| Crystal | Space group | Theory | Elastic stiffness constant C33 [GPa] | Elastic stiffness constant C44 [GPa] | ν_VRH | Empirical-model Hv [GPa] | Isotropic aggregate VP [km/s] | Aggregate shear-wave velocity VS [km/s] |
|---|---|---|---|---|---|---|---|---|
| AlIn₅N₆ | R3, #146 | DFT (PBEsol) | 243.4 | 54.82 | 0.312 | 9.331 | 5.889 | 3.076 |